Simulation summary

With LC-ωPBE-D3(BJ)/SMD//B3LYP-D4 with no outer waters, we obtain for the aqueous equilibrium [Fe(H2O)6]²⁺ + C2H4NO2⁻ ⇌ [Fe(C2H4NO2)(H2O)4]⁺ + 2 H2O (ligand, in any protonation state: glycinate) (remark: the same calculation in ωB97M-V/SMD missed its lab check; the method's mean absolute error on like measurements is 8.8 log units) a log₁₀ K_bind (25 °C) of 13.8. Calculations on the aqueous equilibrium [GaF4(H2O)2]⁻ + F⁻ ⇌ [GaF5]²⁻ + 2 H2O with LC-ωPBE-D3(BJ)/SMD//B3LYP-D4 with no outer waters (remark: the same calculation in ωB97M-V/SMD missed its lab check; the method's mean absolute error on like measurements is 8.8 log units) yield a log₁₀ K_bind (25 °C) of 13.0.